Relaxed structures from a DFT study of these cases:
- an O vacancy with added H near the interface of HfO2 on Ge(001)
- an O vacancy near the interface of HfO2 on Ge(001)

They can include metastable forms and reference structures, such as a clean host or a free molecule. Learned potentials proposed many of the starting structures, and made any amorphous part.

A periodic cell (Ge88H5Hf37O85, charge +3), relaxed in r2SCAN:
215
Lattice="11.3521 0 0 0 11.3521 0 -0.0988 -0.4446 27.7928" pbc="T T T"
Ge 10.975 8.832 0.429
Ge 0.417 2.468 0.482
Ge 5.794 7.949 0.549
Ge 2.621 0.012 0.639
Ge 3.292 5.024 0.589
Ge 8.085 5.517 0.587
Ge 8.653 0.046 0.698
Ge 5.082 3.238 0.679
Ge 9.743 7.055 1.681
Ge 7.004 9.817 1.72
Ge 4.142 1.386 1.945
Ge 1.456 4.135 1.927
Ge 10.043 1.462 2.027
Ge 4.121 6.891 1.96
Ge 1.218 9.89 1.973
Ge 6.863 4.101 2.1
Ge 11.225 5.613 3.132
Ge 8.402 8.44 3.244
Ge 5.587 11.226 3.209
Ge 2.682 8.399 3.274
Ge 2.735 2.718 3.446
Ge 8.441 2.748 3.374
Ge 5.548 5.61 3.49
Ge 11.271 11.288 3.481
Ge 7.003 1.252 4.699
Ge 9.849 4.242 4.706
Ge 1.268 6.96 4.67
Ge 4.145 9.845 4.672
Ge 9.784 9.818 4.749
Ge 4.137 4.149 4.839
Ge 7.004 7.073 4.762
Ge 1.331 1.35 4.866
Ge 5.603 2.698 6.136
Ge 8.42 5.638 6.141
Ge 11.224 8.382 6.106
Ge 11.225 2.798 6.187
Ge 2.663 5.573 6.162
Ge 5.55 8.46 6.154
Ge 8.372 11.224 6.171
Ge 2.768 11.252 6.17
Ge 7.003 4.165 7.518
Ge 4.1 7.021 7.531
Ge 1.284 9.825 7.496
Ge 4.19 1.316 7.584
Ge 9.789 1.323 7.552
Ge 1.294 4.18 7.639
Ge 9.829 7.009 7.588
Ge 6.974 9.831 7.622
Ge 11.209 -0.135 8.929
Ge 5.525 5.567 8.905
Ge 2.671 8.451 8.94
Ge 5.564 -0.087 9.039
Ge 2.756 2.724 9
Ge 8.395 2.767 8.966
Ge 11.205 5.597 9.033
Ge 8.434 8.433 9.028
Ge 1.318 1.234 10.318
Ge 6.965 6.949 10.308
Ge 7.014 1.336 10.398
Ge 9.821 4.125 10.431
Ge 4.157 4.181 10.413
Ge 1.227 7.115 10.38
Ge 4.089 9.836 10.382
Ge 9.855 9.853 10.484
Ge 2.65 5.676 11.693
Ge 5.537 8.383 11.69
Ge 11.238 2.561 11.752
Ge 8.317 5.535 11.784
Ge 2.572 -0.171 11.888
Ge 8.475 0.015 11.868
Ge 5.581 2.738 11.861
Ge 11.29 8.485 12.003
Ge 1.098 4.288 12.985
Ge 6.887 9.93 13.022
Ge 4.104 1.256 13.098
Ge 4.063 7.035 13.133
Ge 9.752 6.961 13.184
Ge 7.105 3.992 13.326
Ge 10.038 1.195 13.421
Ge 1.234 9.955 13.626
Ge 5.618 5.598 14.341
Ge 8.034 8.271 14.37
Ge 5.392 -0.178 14.525
Ge 10.626 5.097 14.463
Ge 9.118 3.123 14.578
O 6.755 7.007 14.707
Ge 3.137 8.732 14.674
Ge 2.67 4.13 14.835
Ge 0.482 0.563 15.138
O 4.378 9.926 15.346
H 6.233 0.562 15.557
O 4.002 3.344 15.552
H 11.185 5.366 15.845
O 2.222 5.34 15.999
O 5.355 5.513 16.113
O 8.039 8.61 16.105
O 3.053 8.054 16.307
O 9.208 2.739 16.354
O 10.909 0.019 16.689
O 8.644 5.78 16.655
Hf 6.833 6.796 16.838
O 6.531 3.128 17.14
H 2.1 4.067 17.075
O 0.37 8.033 17.299
O 2.4 10.721 17.393
O 8.196 0.244 17.557
Hf 4.695 4.008 17.575
Hf 2.032 6.749 17.559
O 5.732 8.264 17.572
O 4.469 1.856 17.693
Hf 8.279 4.07 17.672
Hf 4.085 9.428 17.739
O 5.798 10.73 17.675
O 2.246 3.385 17.784
Hf 7.614 9.604 17.888
Hf 0.225 9.905 18.029
Hf 2.612 1.219 18.071
Hf 6.452 1.273 18.148
Hf 9.857 1.35 18.125
O 0.379 5.6 18.08
O 9.716 9.155 18.234
Hf 10.041 7.024 18.271
O 6.38 5.349 18.391
O 3.559 5.632 18.452
O 0.632 1.535 18.637
O 10.212 3.374 18.642
O 7.931 7.549 18.554
O 2.653 8.208 18.848
O 8.075 2.409 19.077
Hf 0.737 3.874 19.179
O 8.848 5.306 19.229
O 10.245 -0.068 19.534
O 4.535 3.584 19.713
O 4.216 9.923 19.726
O 1.087 10.177 19.811
O 7.589 10.088 19.878
O 5.869 0.852 20.013
O 2.923 1.006 19.955
Hf 7.058 6.374 20.024
O 10.658 7.222 20.058
O 1.618 5.193 20.48
Hf 3.608 5.345 20.537
Hf 9.132 3.724 20.64
O 6.124 8.066 20.633
Hf 0.697 0.744 20.734
O 1.274 2.731 20.792
Hf 2.571 9.041 20.802
Hf 5.83 10.212 20.935
Hf 4.518 1.991 20.973
O 10.186 1.983 21.029
Hf 9.207 10.273 21.073
O 3.406 7.212 21.311
O 10.717 4.68 21.424
O 7.98 5.3 21.448
O 5.502 5.685 21.423
Hf 10.88 6.811 21.992
O 9.338 8.481 22.003
O 1.905 10.885 22.102
O 10.755 -0.218 22.228
O 0.891 8.381 22.158
O 4.099 9.449 22.192
O 8.148 0.072 22.261
O 8.187 3.01 22.34
O 3.205 4.276 22.283
O 5.364 0.293 22.401
Hf 1.188 3.999 22.402
Hf 5.14 7.618 22.421
O 3.265 1.729 22.54
O 5.456 3.059 22.467
O 6.68 9.247 22.793
Hf 6.749 4.497 22.851
Hf 9.632 1.705 22.967
O 0.286 2.248 23.288
O 0.88 5.836 23.3
Hf 3.544 -0.112 23.421
O 6.778 6.66 23.44
O 9.57 6.386 23.528
Hf 0.562 9.89 23.467
Hf 8.314 8.121 23.804
Hf 3.917 3.151 23.933
Hf 6.715 -0.188 23.968
O 4.618 7.5 24.373
O 1.952 3.746 24.469
O 10.262 9.094 24.47
O 2.299 9.95 24.471
O 8.688 0.78 24.589
O 9.516 3.186 24.612
O 4.943 4.769 24.558
O 4.929 10.426 24.743
O 6.332 1.699 24.849
O 7.36 4.433 24.821
O -0.014 0.111 24.957
O 3.029 1.409 24.953
O 7.843 9.746 25.041
Hf 1.074 1.864 25.155
Hf 9.339 5.266 25.203
Hf 1.524 5.738 25.317
Hf 6.03 6.289 25.377
O 8.088 6.898 25.576
Hf 3.644 8.871 25.625
Hf 9.582 10.615 25.639
Hf 7.958 2.45 25.691
O 2.153 7.536 25.667
O 11.082 5.643 26.038
O 0.006 2.631 26.664
O 5.167 7.783 26.692
O 2.722 4.924 26.754
H 0.146 8.009 26.886
O 8.39 0.623 27.022
O 8.567 4.081 27.026
H 5.509 2.418 27.066
O 3.354 9.877 27.329
O 1.433 0.748 27.58
O 6.583 6.01 27.64
O 9.77 9.799 27.597

A periodic cell (Ge88H5Hf37O85, charge +3), relaxed in r2SCAN:
215
Lattice="11.3521 0 0 0 11.3521 0 -0.0988 -0.4446 27.7928" pbc="T T T"
Ge 10.988 8.86 0.427
Ge 0.389 2.508 0.468
Ge 5.798 7.984 0.541
Ge 2.637 0.08 0.613
Ge 3.295 5.052 0.591
Ge 8.082 5.552 0.589
Ge 8.655 0.068 0.702
Ge 5.102 3.28 0.681
Ge 9.758 7.088 1.679
Ge 7.016 9.844 1.726
Ge 4.166 1.425 1.941
Ge 1.453 4.167 1.917
Ge 1.24 9.943 1.947
Ge 10.052 1.486 2.029
Ge 4.13 6.929 1.953
Ge 6.878 4.138 2.106
Ge 11.248 5.661 3.134
Ge 8.427 8.476 3.249
Ge 5.612 11.27 3.21
Ge 2.706 8.458 3.257
Ge 2.752 2.758 3.438
Ge 8.466 2.795 3.371
Ge 11.3 -0.028 3.477
Ge 5.57 5.658 3.485
Ge 7.034 1.302 4.696
Ge 9.876 4.288 4.705
Ge 1.3 7.021 4.66
Ge 4.172 9.89 4.671
Ge 4.157 4.199 4.829
Ge 7.029 7.113 4.766
Ge 9.817 9.862 4.751
Ge 1.363 1.384 4.865
Ge 5.627 2.748 6.127
Ge 8.452 5.683 6.146
Ge 11.267 8.434 6.112
Ge 5.585 8.511 6.149
Ge 2.803 -0.062 6.178
Ge 8.419 -0.065 6.163
Ge 11.266 2.846 6.171
Ge 2.711 5.651 6.15
Ge 7.026 4.21 7.516
Ge 1.331 9.865 7.526
Ge 4.226 1.365 7.587
Ge 9.843 1.386 7.553
Ge 1.34 4.244 7.601
Ge 4.137 7.093 7.55
Ge 9.872 7.06 7.588
Ge 7.009 9.9 7.596
Ge 11.276 -0.064 8.939
Ge 5.563 5.624 8.903
Ge 5.617 -0.039 9.023
Ge 2.788 2.803 8.969
Ge 8.443 2.825 8.955
Ge 11.27 5.64 9.014
Ge 2.735 8.517 8.998
Ge 8.476 8.511 8.986
Ge 1.362 1.348 10.331
Ge 7.007 7.045 10.266
Ge 7.065 1.393 10.379
Ge 4.189 4.227 10.404
Ge 9.867 4.196 10.413
Ge 1.29 7.119 10.408
Ge 4.137 9.957 10.436
Ge 9.899 9.918 10.458
Ge 8.424 5.694 11.712
Ge 5.58 8.428 11.674
Ge 8.51 0.049 11.842
Ge 11.256 2.628 11.78
Ge 5.67 2.812 11.783
Ge 2.704 5.668 11.766
Ge 2.718 0.063 11.903
Ge -0.035 8.523 11.946
Ge 1.017 4.379 13.048
Ge 6.957 9.947 13.013
Ge 7.194 4.135 13.14
Ge 4.158 7.045 13.139
Ge 9.793 7.075 13.242
Ge 4.247 1.505 13.287
Ge 9.944 1.312 13.435
Ge 1.38 9.979 13.398
Ge 5.767 5.651 14.306
Ge 8.094 8.367 14.425
Ge 5.51 -0.165 14.48
Ge 10.596 5.197 14.506
O 3.811 2.688 14.644
Ge 9.028 3.278 14.568
Ge 3.153 8.749 14.567
O 6.761 7.147 14.726
Ge 2.508 3.832 14.909
Ge 0.151 0.069 14.968
O 4.414 9.946 15.251
H 1.139 1.213 15.385
H 6.385 0.449 15.584
H 11.264 5.403 15.856
O 3.012 5.027 16.072
O 5.709 5.247 16.053
O 2.781 8.087 16.132
O 8.069 8.688 16.181
O 8.717 2.928 16.272
O 10.941 10.646 16.447
O 8.57 5.805 16.719
Hf 6.748 6.989 16.853
O 0.214 7.672 16.994
O 5.122 7.909 17.343
O 2.295 10.511 17.261
O 4.455 0.62 17.44
O 5.973 2.927 17.356
Hf 2.005 6.704 17.425
Hf 4.288 9.691 17.499
Hf 7.744 4.096 17.598
O 8.395 0.386 17.692
O 2.621 3.026 17.732
Hf 4.418 4.259 17.654
O 6.259 10.3 17.688
O 0.518 5.394 17.932
Hf 0.553 9.496 17.892
Hf 6.403 1.036 18.026
Hf 8.254 9.716 17.995
Hf 2.599 0.987 18.102
Hf 10.033 6.728 18.198
O 6.155 5.433 18.411
O 7.799 7.641 18.533
O 10.012 8.843 18.485
O 0.562 1.446 18.584
O 3.386 5.716 18.608
Hf 9.784 1.497 18.769
O 2.018 8.13 18.839
O 10.405 3.482 18.901
O 8.002 2.608 19.038
Hf 1.016 3.702 19.017
O 8.597 5.231 19.107
O 4.14 9.797 19.541
O 10.18 -0.222 19.728
O 4.41 3.6 19.733
O 1.183 10.312 19.699
O 5.845 0.802 19.891
O 7.66 10.078 19.939
O 2.998 1.009 19.988
Hf 6.976 6.424 20.002
O 10.516 6.708 20.076
O 1.544 5.016 20.508
Hf 9.175 3.946 20.615
O 6.037 8.091 20.587
Hf 3.52 5.341 20.671
Hf 2.483 9.05 20.737
Hf 0.689 0.644 20.78
O 1.168 2.625 20.811
Hf 5.762 10.17 20.788
O 9.986 1.928 20.872
Hf 4.562 1.986 20.987
O 3.352 7.237 21.291
Hf 9.154 10.249 21.255
O 7.99 5.472 21.447
O 5.469 5.716 21.442
O 10.621 4.584 21.799
Hf 10.854 6.756 22.025
O 9.356 8.411 22.029
O 0.826 8.398 22.062
O 4.091 9.481 22.077
O 1.888 10.847 22.081
O 8.135 3.11 22.234
O 10.742 -0.198 22.313
O 8.129 0.194 22.334
O 5.363 0.287 22.302
Hf 1.125 3.922 22.422
O 3.16 4.311 22.384
Hf 5.106 7.66 22.415
O 3.272 1.743 22.519
O 5.432 3.113 22.497
O 6.712 9.271 22.717
Hf 6.762 4.55 22.824
Hf 9.54 1.792 22.918
O 0.217 2.171 23.306
O 0.934 5.851 23.302
Hf 3.549 -0.116 23.371
O 6.731 6.692 23.454
Hf 0.548 9.854 23.483
O 9.559 6.399 23.586
Hf 8.301 8.098 23.831
Hf 6.711 -0.188 23.927
Hf 3.882 3.163 23.965
O 4.563 7.507 24.348
O 2.327 9.9 24.397
O 1.887 3.695 24.5
O 10.251 9.076 24.478
O 8.803 0.836 24.609
O 9.44 3.25 24.561
O 4.849 4.77 24.681
O 4.926 10.42 24.67
O 6.377 1.676 24.825
O 7.303 4.477 24.806
O 3.015 1.373 24.923
O 0.067 0.005 25.026
O 7.846 9.783 25.004
Hf 1.053 1.812 25.175
Hf 9.311 5.275 25.235
Hf 1.515 5.735 25.31
Hf 5.986 6.287 25.383
O 8.057 6.918 25.593
Hf 3.617 8.87 25.622
Hf 9.599 10.625 25.641
Hf 7.967 2.443 25.705
O 2.134 7.542 25.711
O 11.076 5.636 26.036
O 11.241 2.574 26.633
O 5.16 7.811 26.681
O 2.689 4.913 26.762
H 0.145 8.033 26.878
O 8.377 0.63 27.018
O 8.541 4.1 27.022
H 5.541 2.463 27.069
O 3.347 9.955 27.278
O 1.476 0.848 27.558
O 6.573 6.035 27.645
O 9.77 9.82 27.6

A periodic cell (Ge88H5Hf37O85, charge +2, net moment 1 μB), relaxed in r2SCAN:
215
Lattice="11.3521 0 0 0 11.3521 0 -0.0988 -0.4446 27.7928" pbc="T T T"
Ge 10.987 8.863 0.431
Ge 0.376 2.515 0.467
Ge 5.791 7.989 0.539
Ge 2.633 0.088 0.606
Ge 3.278 5.058 0.612
Ge 8.075 5.555 0.585
Ge 8.654 0.07 0.698
Ge 5.09 3.29 0.681
Ge 9.752 7.092 1.679
Ge 7.011 9.85 1.723
Ge 4.159 1.433 1.941
Ge 1.44 4.168 1.928
Ge 1.238 9.953 1.946
Ge 10.045 1.49 2.03
Ge 4.126 6.939 1.958
Ge 6.87 4.145 2.105
Ge 11.241 5.669 3.14
Ge 8.421 8.484 3.248
Ge 5.609 11.279 3.21
Ge 2.703 8.469 3.262
Ge 2.744 2.762 3.443
Ge 8.461 2.804 3.372
Ge 11.296 -0.02 3.479
Ge 5.567 5.666 3.489
Ge 7.029 1.312 4.698
Ge 9.87 4.297 4.708
Ge 1.294 7.033 4.664
Ge 4.168 9.902 4.674
Ge 4.149 4.208 4.832
Ge 7.025 7.123 4.769
Ge 9.811 9.871 4.753
Ge 1.356 1.393 4.87
Ge 5.622 2.761 6.131
Ge 8.45 5.694 6.149
Ge 11.263 8.448 6.117
Ge 8.416 -0.052 6.167
Ge 2.801 -0.046 6.18
Ge 11.261 2.858 6.176
Ge 2.707 5.663 6.156
Ge 5.582 8.523 6.152
Ge 7.023 4.224 7.518
Ge 1.328 9.887 7.525
Ge 4.222 1.378 7.593
Ge 9.835 1.402 7.56
Ge 1.337 4.254 7.608
Ge 4.131 7.111 7.555
Ge 9.87 7.07 7.593
Ge 7.005 9.913 7.599
Ge 11.278 -0.041 8.943
Ge 5.561 5.639 8.902
Ge 5.615 -0.026 9.031
Ge 2.788 2.816 8.979
Ge 8.438 2.844 8.965
Ge 11.269 5.654 9.02
Ge 2.731 8.545 8.996
Ge 8.473 8.525 8.989
Ge 1.353 1.372 10.347
Ge 6.998 7.064 10.269
Ge 7.054 1.412 10.39
Ge 9.871 4.208 10.422
Ge 4.189 4.252 10.407
Ge 1.303 7.135 10.398
Ge 4.129 9.981 10.45
Ge 9.897 9.938 10.455
Ge 8.42 5.71 11.707
Ge 5.571 8.444 11.684
Ge 8.513 0.07 11.844
Ge 11.287 2.691 11.8
Ge 5.651 2.824 11.798
Ge 2.687 5.676 11.755
Ge 2.725 0.1 11.923
Ge -0.036 8.531 11.928
Ge 6.959 9.965 13.011
Ge 7.201 4.144 13.134
Ge 1.175 4.32 13.115
Ge 4.149 7.04 13.13
Ge 9.808 7.075 13.23
Ge 9.967 1.329 13.422
Ge 4.215 1.573 13.354
Ge 1.381 9.981 13.381
Ge 5.754 5.644 14.298
Ge 10.68 5.186 14.427
Ge 8.1 8.367 14.408
Ge 5.504 -0.141 14.471
Ge 9.061 3.303 14.55
Ge 3.152 8.749 14.557
O 3.786 2.739 14.665
O 6.763 7.148 14.712
Ge 0.151 0.054 14.962
Ge 2.277 3.577 15.244
O 4.421 9.947 15.239
H 1.135 1.192 15.405
H 6.395 0.435 15.588
H 11.229 5.439 15.819
O 5.728 5.247 16.05
O 2.993 5.017 16.133
O 2.781 8.114 16.138
O 8.072 8.693 16.17
O 8.724 2.949 16.254
O 10.94 10.602 16.432
O 8.571 5.815 16.721
Hf 6.764 6.995 16.833
O 0.232 7.631 16.976
O 5.124 7.893 17.332
O 2.3 10.508 17.257
O 4.46 0.604 17.432
O 5.966 2.927 17.361
Hf 2.032 6.65 17.387
Hf 4.291 9.674 17.469
Hf 7.737 4.095 17.578
Hf 4.419 4.294 17.63
O 8.4 0.386 17.679
O 6.266 10.285 17.694
O 2.665 3.013 17.801
Hf 0.581 9.455 17.861
Hf 6.402 1.029 18.006
O 0.534 5.379 17.954
Hf 8.275 9.711 17.984
Hf 2.614 0.968 18.12
Hf 10.053 6.706 18.181
O 6.158 5.44 18.405
O 7.803 7.649 18.527
O 10.032 8.823 18.468
O 0.573 1.438 18.594
O 3.398 5.724 18.64
Hf 9.787 1.493 18.761
O 2.033 8.108 18.823
O 10.421 3.473 18.905
O 8.016 2.609 19.024
Hf 1.032 3.689 19.036
O 8.6 5.222 19.089
O 4.136 9.791 19.521
O 10.167 -0.228 19.727
O 1.179 10.298 19.682
O 4.431 3.609 19.769
O 5.852 0.806 19.879
O 7.664 10.075 19.933
O 3.022 0.994 20.004
Hf 6.984 6.43 19.982
O 10.512 6.685 20.073
O 1.554 4.998 20.531
Hf 9.187 3.948 20.596
O 6.037 8.094 20.575
Hf 3.532 5.331 20.686
Hf 2.487 9.033 20.704
Hf 0.682 0.628 20.769
O 1.175 2.606 20.829
Hf 5.755 10.172 20.756
O 9.992 1.922 20.868
Hf 4.579 1.992 20.992
O 3.359 7.233 21.297
Hf 9.145 10.246 21.255
O 8.009 5.484 21.428
O 5.484 5.721 21.442
O 10.624 4.568 21.806
Hf 10.85 6.745 22.018
O 9.357 8.406 22.026
O 0.824 8.387 22.052
O 4.096 9.486 22.055
O 1.884 10.843 22.073
O 8.135 3.109 22.207
O 10.74 -0.204 22.31
O 8.131 0.199 22.336
O 5.372 0.283 22.292
Hf 1.129 3.914 22.433
O 3.163 4.326 22.421
Hf 5.114 7.666 22.405
O 3.284 1.748 22.525
O 5.436 3.127 22.528
O 6.722 9.264 22.713
Hf 6.786 4.558 22.8
Hf 9.541 1.796 22.908
O 0.21 2.166 23.323
O 0.923 5.844 23.308
Hf 3.549 -0.119 23.351
O 6.725 6.687 23.454
Hf 0.55 9.843 23.468
O 9.548 6.392 23.579
Hf 8.299 8.095 23.828
Hf 6.71 -0.195 23.918
Hf 3.882 3.166 23.986
O 4.561 7.507 24.339
O 2.33 9.893 24.38
O 9.42 3.259 24.547
O 1.878 3.688 24.519
O 10.249 9.071 24.471
O 8.823 0.838 24.608
O 4.923 10.416 24.657
O 6.386 1.661 24.829
O 7.28 4.483 24.791
O 4.794 4.763 24.789
O 3.014 1.366 24.923
O 0.078 -0.012 25.029
O 7.848 9.784 25.001
Hf 1.052 1.8 25.183
Hf 9.296 5.278 25.232
Hf 1.503 5.73 25.316
Hf 5.97 6.282 25.382
O 8.053 6.919 25.593
Hf 3.612 8.869 25.612
Hf 9.606 10.621 25.635
Hf 7.971 2.434 25.703
O 2.133 7.539 25.704
O 11.058 5.643 26.033
O 11.214 2.562 26.629
O 5.152 7.815 26.679
O 2.623 4.918 26.801
H 0.148 8.036 26.883
O 8.376 0.631 27.015
O 8.525 4.101 27.015
H 5.526 2.472 27.069
O 3.334 9.964 27.262
O 1.474 0.863 27.554
O 6.567 6.042 27.645
O 9.77 9.823 27.598

A periodic cell (Ge88H5Hf37O85, charge +3), relaxed in r2SCAN:
215
Lattice="11.3521 0 0 0 11.3521 0 -0.0988 -0.4446 27.7928" pbc="T T T"
Ge 10.988 8.869 0.432
Ge 0.405 2.509 0.467
Ge 5.802 7.982 0.53
Ge 2.644 0.079 0.615
Ge 3.314 5.059 0.575
Ge 8.085 5.554 0.587
Ge 8.658 0.075 0.699
Ge 5.116 3.28 0.688
Ge 9.761 7.091 1.687
Ge 7.024 9.843 1.729
Ge 4.177 1.423 1.947
Ge 1.47 4.173 1.913
Ge 10.062 1.488 2.029
Ge 4.141 6.929 1.956
Ge 1.248 9.944 1.953
Ge 6.891 4.142 2.115
Ge 11.26 5.662 3.142
Ge 5.623 11.269 3.223
Ge 2.716 8.458 3.267
Ge 8.434 8.478 3.263
Ge 2.766 2.762 3.447
Ge 8.48 2.796 3.381
Ge 11.31 -0.025 3.485
Ge 5.582 5.661 3.495
Ge 7.047 1.304 4.711
Ge 9.89 4.287 4.72
Ge 1.312 7.021 4.675
Ge 4.182 9.888 4.687
Ge 4.174 4.2 4.846
Ge 7.041 7.112 4.785
Ge 9.83 9.864 4.767
Ge 1.375 1.382 4.88
Ge 11.282 8.436 6.134
Ge 2.814 -0.067 6.203
Ge 8.434 -0.062 6.183
Ge 5.644 2.749 6.152
Ge 11.28 2.845 6.191
Ge 2.726 5.651 6.17
Ge 8.466 5.68 6.169
Ge 5.596 8.509 6.17
Ge 4.236 1.367 7.611
Ge 9.856 1.388 7.581
Ge 1.358 4.24 7.622
Ge 7.045 4.208 7.553
Ge 4.15 7.092 7.579
Ge 9.891 7.057 7.613
Ge 1.348 9.854 7.566
Ge 7.022 9.901 7.614
Ge 5.569 5.619 8.937
Ge 11.297 -0.057 8.97
Ge 5.63 -0.04 9.045
Ge 2.804 2.805 9.002
Ge 8.468 2.826 9.002
Ge 11.294 5.634 9.041
Ge 2.748 8.496 9.049
Ge 8.488 8.509 9.005
Ge 7.019 7.045 10.289
Ge 1.375 1.359 10.376
Ge 7.067 1.395 10.412
Ge 4.196 4.228 10.454
Ge 9.913 4.194 10.463
Ge 1.324 7.064 10.473
Ge 9.917 9.914 10.473
Ge 4.151 9.963 10.469
Ge 8.446 5.695 11.728
Ge 5.59 8.425 11.7
Ge 5.666 2.805 11.831
Ge 8.523 0.046 11.854
Ge 2.746 0.086 11.942
Ge -0.038 2.651 11.865
Ge 2.698 5.596 11.886
Ge -0.015 8.51 11.951
Ge 6.97 9.956 13.024
Ge 7.222 4.128 13.152
Ge 4.171 7.036 13.167
Ge 1.137 4.253 13.301
Ge 9.825 7.066 13.252
Ge 9.948 1.309 13.45
Ge 4.23 1.556 13.388
Ge 1.392 9.975 13.393
Ge 5.81 5.665 14.3
Ge 8.137 8.386 14.422
Ge 5.527 -0.15 14.494
Ge 10.629 5.19 14.518
Ge 9.055 3.28 14.594
Ge 3.169 8.761 14.568
O 6.801 7.167 14.724
O 3.809 2.667 14.771
Ge 0.135 0.038 14.963
O 4.433 9.951 15.262
H 1.142 1.153 15.418
Ge 2.436 3.623 15.408
H 6.425 0.435 15.604
H 11.176 5.437 15.908
O 3.105 5.153 16.086
O 5.816 5.254 16.058
O 2.769 8.162 16.156
O 8.09 8.71 16.188
O 8.756 2.94 16.314
O 10.917 10.614 16.444
O 8.576 5.828 16.743
Hf 6.788 7.036 16.843
O 0.199 7.65 16.991
O 2.492 3.014 17.267
O 5.111 7.878 17.334
O 2.272 10.516 17.255
O 4.438 0.616 17.395
O 5.958 2.947 17.358
Hf 2.017 6.699 17.384
Hf 4.276 9.658 17.491
Hf 7.736 4.113 17.588
Hf 4.493 4.396 17.597
O 8.366 0.413 17.678
O 6.246 10.282 17.693
O 0.538 5.377 17.9
Hf 0.537 9.468 17.876
Hf 2.566 0.986 17.963
Hf 6.369 1.036 17.987
Hf 8.265 9.746 17.999
Hf 10.02 6.731 18.2
O 6.134 5.458 18.423
O 0.546 1.498 18.532
O 7.8 7.662 18.544
O 10.009 8.839 18.5
O 3.361 5.734 18.612
Hf 9.755 1.533 18.752
O 2.029 8.132 18.812
O 10.396 3.53 18.931
O 7.992 2.638 19.042
Hf 0.978 3.705 18.995
O 8.564 5.241 19.119
O 4.122 9.803 19.534
O 4.25 3.567 19.611
O 10.148 -0.194 19.686
O 1.132 10.284 19.685
O 5.804 0.809 19.854
O 2.921 1.029 19.865
O 7.649 10.094 19.935
Hf 6.965 6.439 20.013
O 10.508 6.689 20.075
O 1.498 5.019 20.488
Hf 9.137 3.958 20.635
O 6.017 8.097 20.584
Hf 0.686 0.642 20.733
Hf 3.476 5.346 20.651
Hf 2.465 9.047 20.714
O 1.141 2.628 20.791
Hf 5.75 10.173 20.776
O 9.957 1.942 20.861
Hf 4.493 1.984 20.907
Hf 9.154 10.26 21.237
O 3.315 7.232 21.29
O 5.431 5.71 21.413
O 7.949 5.47 21.466
O 10.59 4.585 21.819
Hf 10.848 6.759 22.024
O 9.339 8.417 22.006
O 1.884 10.845 22.041
O 0.81 8.401 22.055
O 4.075 9.472 22.063
O 10.746 -0.185 22.278
O 8.129 0.191 22.327
O 5.348 0.283 22.274
O 8.112 3.111 22.256
O 3.13 4.276 22.333
O 5.405 3.096 22.385
Hf 1.095 3.918 22.412
Hf 5.076 7.656 22.407
O 3.245 1.72 22.462
O 6.696 9.277 22.706
Hf 6.702 4.538 22.832
Hf 9.53 1.798 22.912
Hf 3.541 -0.129 23.343
O 0.204 2.182 23.308
O 0.936 5.85 23.292
O 6.716 6.702 23.436
Hf 0.536 9.865 23.463
O 9.558 6.419 23.587
Hf 8.285 8.109 23.812
Hf 6.698 -0.181 23.907
Hf 3.877 3.139 23.899
O 4.544 7.496 24.341
O 2.317 9.896 24.374
O 1.903 3.693 24.481
O 4.904 4.761 24.511
O 10.238 9.093 24.453
O 8.786 0.845 24.601
O 9.438 3.255 24.565
O 4.916 10.419 24.652
O 6.361 1.7 24.784
O 7.304 4.481 24.814
O 3.017 1.366 24.877
O 0.056 0.015 25.01
O 7.835 9.792 24.989
Hf 1.057 1.813 25.165
Hf 9.308 5.278 25.227
Hf 1.521 5.734 25.3
Hf 5.989 6.285 25.364
O 8.035 6.926 25.574
Hf 3.608 8.871 25.615
Hf 9.587 10.634 25.632
Hf 7.951 2.455 25.694
O 2.121 7.546 25.701
O 11.082 5.624 26.023
O -0.084 2.585 26.63
O 2.761 4.932 26.724
O 5.156 7.804 26.668
H 0.147 8.035 26.885
O 8.369 0.635 27.011
O 8.547 4.106 27.017
H 5.562 2.472 27.074
O 3.343 9.957 27.265
O 1.488 0.846 27.552
O 6.573 6.03 27.632
O 9.771 9.827 27.589
